First-principles data

At the DFT-PBEsol level, BeSO4 (I-4) (remark: doubtful) shows a m_h* (harmonic average over directions) of 4.727 mₑ.